Compound; Symmetry; System; Method; Remark; Result
WN; Pm3̄m, cubic; Mn_W, rich limits set by the pure elements or spontaneous vacancies, ignoring other compounds; optB86b-vdW on r2SCAN geometries; not checked against measurements; "dissolution energy of Mn from bulk Mn (W-rich) 0.88 eV; dissolution energy of Mn from bulk Mn (N-rich) -0.21 eV"
Ti₂AlC; P6₃/mmc, hexagonal; Coᵢ; PBEsol on r2SCAN geometries; not checked against measurements; dissolution energy of Co, referenced to bulk Co 0.66 eV
TaSi₂; P6₂22, hexagonal; Tiᵢ; PBEsol on r2SCAN geometries; not checked against measurements; dissolution energy of Ti, referenced to bulk Ti 4.58 eV
amorphous SiOCN containing 11 atomic percent hydrogen (modeled as Si₄₀O₄₀N₁₈C₁₀H₁₄); -; one Cl2 molecule, at one cell's lowest site, centred 3.25 Å from the nearest atom of the undisturbed glass, closest contact Cl to H 2.90 Å; r2SCAN+rVV10; "not checked against measurements; the glass is a bond-switching model; for the intact gas, which may also react with the glass"; "ΔE_sol (free gas → dissolved state, negative if exothermic) -0.60 eV; solution-energy zero-point correction ΔE_ZPE 0.02 eV"
Ti₅Si₃; P6₃/mcm, hexagonal; Mo_Si; optB86b-vdW on r2SCAN geometries; not checked against measurements; solution energy of Mo relative to bulk Mo and bulk Si 2.99 eV
amorphous SiO2 of low density; -; one Kr atom, at one cell's lowest site, centred 3.35 Å from the nearest atom of the undisturbed glass, closest contact Kr to O 3.38 Å; r2SCAN on r2SCAN+rVV10 geometries; "not checked against measurements; the glass is a bond-switching model"; ΔE_sol (free gas → dissolved state, negative if exothermic) -0.08 eV
additional aluminum atom in the amorphous Al₂O₃ matrix; -; charge +1, Fermi level at mid-gap, mean over cells' lowest sites; PBEsol on r2SCAN geometries; "not checked against measurements; a learned potential made the glass; this method may prefer other sites"; "E_sol (ref. bulk Al) -0.44 eV; solution energy relative to a free aluminum atom -4.25 eV"
single Ga atom inserted into an organosilicate glass network (SiCOH) with a 2:3 ratio of methyl groups to Si atoms; -; charge +2, Fermi level at mid-gap, mean over cells' lowest sites; r2SCAN+rVV10 on r2SCAN geometries; "not checked against measurements; the glass is a bond-switching model"; "E_sol (ref. bulk Ga) 4.63 eV; solution energy relative to a free gallium atom 1.60 eV"
Si₃N₄ glass; -; one He atom, at one cell's lowest site, centred 2.7 Å from the nearest atom of the undisturbed glass, closest contact He to N 2.72 Å; r2SCAN+rVV10; "not checked against measurements; a learned potential made the glass"; "ΔE_sol (free gas → dissolved state, negative if exothermic) 0.08 eV; solution-energy zero-point correction ΔE_ZPE 0.04 eV"
TiAlN₂; I4₁/amd, tetragonal; Zn_N, an ordered alloy; RPBE on r2SCAN geometries; not checked against measurements; Zn impurity formation energy, referenced to bulk Zn and N₂ 8.48 eV
TiSi₂; Fddd, orthorhombic; La_Ti; r²SCAN; not checked against measurements; solution energy of La relative to bulk La and bulk Ti 4.58 eV
Fe; Im3̄m, cubic; Hᵢ, ferromagnetic, most stable site, H next to 4 Fe, H taken from H2 gas; r2SCAN on rescaled RPBE geometries; this functional tends to overestimate metals' moments; "E_sol (no ZPE) 0.06 eV; solution energy including RPBE zero-point energy 0.15 eV"
organosilicate glass (SiCOH) with CH2 as a quarter of its bridges (modelled as Si32C16O48H32); -; one Xe atom, at one cell's lowest site, centred 3.41 Å from the nearest atom of the undisturbed glass, closest contact Xe to H 3.42 Å; PBE0-D3(BJ) on r2SCAN+rVV10 geometries; "not checked against measurements; the glass is a bond-switching model"; ΔE_sol (free gas → dissolved state, negative if exothermic) -0.45 eV
Ta₂N; P3̄1m, trigonal; W_Ta; optB86b-vdW on r2SCAN geometries; not checked against measurements; solution energy of W relative to bulk W and bulk Ta 1.27 eV
Si₄O₅N₂ glass; -; one CO2 molecule, at one cell's lowest site, centred 2.55 Å from the nearest atom of the undisturbed glass, closest contact C to O 2.62 Å; PBE0-D3(BJ) on r2SCAN+rVV10 geometries; "not checked against measurements; a learned potential made the glass; for the intact gas, which may also react with the glass"; ΔE_sol (free gas → dissolved state, negative if exothermic) -0.26 eV
hydrogenated amorphous silicon carbide (SiC:H) with 42% H (modelled as Si40C44H60); -; one NH3 molecule, at one cell's lowest site, centred 2.8 Å from the nearest atom of the undisturbed glass, closest contact H to H 2.36 Å; rev-vdW-DF2 on r2SCAN+rVV10 geometries; "not checked against measurements; the glass is a bond-switching model"; ΔE_sol (free gas → dissolved state, negative if exothermic) -0.50 eV
Ir; Fm3̄m, cubic; Al_Ir; PBEsol on r2SCAN geometries; not checked against measurements; dissolution energy of Al, referenced to bulk Al -1.55 eV
additional tin atom in the amorphous Al₂O₃ matrix; -; charge +1, Fermi level at mid-gap, mean over cells' lowest sites; PBEsol on r2SCAN geometries; "not checked against measurements; a learned potential made the glass"; "E_sol (ref. bulk Sn) 2.17 eV; solution energy relative to a free tin atom -1.39 eV"
additional gallium atom in the amorphous Si₃N₄ matrix; -; charge 0, mean over cells' lowest sites; PBEsol on r2SCAN geometries; "not checked against measurements; a learned potential made the glass; the guest binds to a flaw of the glass in some cells; charge or spin leaves the guest in some cells"; "E_sol (ref. bulk Ga) 1.49 eV; solution energy relative to a free gallium atom -1.57 eV"
Cu; Fm3̄m, cubic; Oᵢ, most stable site, O next to 6 Cu, O taken from O2 gas; RPBE on rescaled r2SCAN geometries; the same calculation in r2SCAN missed its lab check on heats of solution; "E_sol (no ZPE) 0.46 eV; ZPE-corrected solution energy (ZPE from r2SCAN) 0.49 eV"
hydrogenated amorphous silicon carbon nitride (SiCN:H) with 39 at.% H (model composition Si₃₆N₂₂C₂₈H₅₄); -; one H2O molecule, at one cell's lowest site, centred 2.33 Å from the nearest atom of the undisturbed glass, closest contact H to N 1.98 Å; r2SCAN+rVV10; "not checked against measurements; the glass is a bond-switching model; for the intact gas, which may also react with the glass"; "ΔE_sol (free gas → dissolved state, negative if exothermic) -0.58 eV; solution-energy zero-point correction ΔE_ZPE 0.07 eV"
WSi₂; I4/mmm, tetragonal; Al_W; PBEsol on r2SCAN geometries; "not checked against measurements; may not be converged with the cell's size"; solution energy of Al relative to bulk Al and bulk W 3.24 eV
HfN (hafnium nitride); Fm-3m, No. 225; Ag incorporated on the N sublattice, rich limits from the elemental reference phases or the onset of spontaneous vacancy formation, neglecting secondary compound phases; PBEsol on r2SCAN geometries; not checked against measurements; "dissolution energy of Ag from bulk Ag (Hf-rich) 5.29 eV; dissolution energy of Ag from bulk Ag (N-rich) 7.19 eV"
amorphous SiOCN with 11% H and one added Co atom; -; charge 0, mean over cells' lowest sites; r2SCAN+rVV10 on r2SCAN geometries; "not checked against measurements; the glass is a bond-switching model"; "E_sol (ref. bulk Co) 1.91 eV; solution energy relative to a free cobalt atom -2.98 eV"
Al₃Sc; Pm3̄m, cubic; Mg_Sc, rich limits set by the pure elements or spontaneous vacancies, ignoring other compounds; PBEsol on r2SCAN geometries; not checked against measurements; "dissolution energy of Mg from bulk Mg (Al-rich) 0.37 eV; dissolution energy of Mg from bulk Mg (Sc-rich) 2.27 eV"
TiAl; P4/mmm, tetragonal; V_Al–H complex, H next to 4 Ti, including the vacancy's formation, H taken from H2 gas, removed Al referred to the pure element; RPBE on rescaled r2SCAN geometries; "not checked against measurements; run without spin, though r2SCAN would give the crystal moments"; "E_sol (no ZPE) 2.17 eV; ZPE-corrected solution energy (ZPE from r2SCAN) 2.21 eV"
an extra Ca atom in hydrogenated amorphous silicon nitride (SiN:H) with 20% H; -; charge 0, mean over cells' lowest sites; r2SCAN+rVV10 on r2SCAN geometries; "not checked against measurements; the glass is a bond-switching model; the guest binds to a flaw of the glass in some cells"; "E_sol (ref. bulk Ca) -2.57 eV; solution energy relative to a free calcium atom -4.81 eV"
TaN; P6̄m2, hexagonal; Cu_Ta; optB86b-vdW on r2SCAN geometries; not checked against measurements; solution energy of Cu relative to bulk Cu and bulk Ta 4.00 eV
additional molybdenum atom in the amorphous HfAl₂O₅ matrix; -; charge +3, Fermi level at mid-gap, mean over cells' lowest sites; r²SCAN; "not checked against measurements; a learned potential made the glass; the glass settled further in some cells"; "E_sol (ref. bulk Mo) 2.01 eV; solution energy relative to a free molybdenum atom -3.61 eV"
a-SiOC with 9% C and no H, with a single La interstitial; -; charge +1, Fermi level at mid-gap, mean over cells' lowest sites; r²SCAN; "not checked against measurements; the glass is a bond-switching model"; "E_sol (ref. bulk La) -2.11 eV; solution energy relative to a free lanthanum atom -6.04 eV"
additional tantalum atom in the amorphous TaC matrix; -; relaxed from the largest voids, mean over sites; r²SCAN; "not checked against measurements; a learned potential made the glass; the glass settled further at some sites"; E_sol (ref. bulk Ta) -0.83 eV
MoSi₂; I4/mmm, tetragonal; Ag_Si; RPBE on r2SCAN geometries; "not checked against measurements; may not be converged with the cell's size"; solution energy of Ag relative to bulk Ag and bulk Si 2.78 eV